First-principles data

Mo0.25Al0.75N (P63mc), random mixed crystal; DFT (r2SCAN); volume: 11 Å³ per atom
BaNi2Ge2 (I4/mmm), (101) facet, Ge termination above Ni; DFT (r2SCAN); surface energy: 0.9 J/m²
Ti3GaC2 MAX phase; DFT (r2SCAN); volume: 12 Å³ per atom
BiPS4 (Ibca), S-on-Bi antisite defect, site 8e at 0 0.25 0.11, in the growth that favours it most; r²SCAN+rVV10 with HSE06 band edges (remark: further charges may be stable); formation energy with Fermi level in mid gap: 0.72 eV